Calculated properties

r2SCAN+rVV10 gives Ac(NO3)(OH)2 (P21) a minimum hydrogen–oxygen bond distance d_min of 0.97 Å, a minimum nitrogen–oxygen bond distance d_min of 1.23 Å and a minimum actinium–oxygen bond distance d_min of 2.54 Å.

r2SCAN+rVV10 predicts that FeNiSe2 (P-4m2) has a minimum iron–selenium bond distance d_min of 2.38 Å and a minimum nickel–selenium bond distance d_min of 2.38 Å.

DFT (r2SCAN) predicts that PZr3 (P42/n) has a minimum zirconium–phosphorus bond distance d_min of 2.69 Å.

DFT (r2SCAN) predicts that S4Ti3 (P63/m) has a minimum titanium–sulfur bond distance d_min of 2.41 Å.

r2SCAN+rVV10 gives LiInP2Se6 (C2) a minimum phosphorus–selenium bond distance d_min of 2.19 Å, a minimum lithium–selenium bond distance d_min of 2.76 Å and a minimum indium–selenium bond distance d_min of 2.77 Å.

r2SCAN+rVV10 predicts that AuAlTe2 (Pccm) has a minimum gold–tellurium bond distance d_min of 2.59 Å and a minimum aluminum–tellurium bond distance d_min of 2.65 Å.

r2SCAN+rVV10 gives strontium perrhenate (SrRe2O8) (P-3m1) a minimum rhenium–oxygen bond distance d_min of 1.71 Å and a minimum strontium–oxygen bond distance d_min of 2.49 Å.

DFT (r2SCAN) predicts that N2O3Ti3 (Cmcm) has a minimum titanium–oxygen bond distance d_min of 1.93 Å and a minimum titanium–nitrogen bond distance d_min of 1.98 Å.